[PBE] Ge2InO7Sc (C2): me* = 0.37 m_e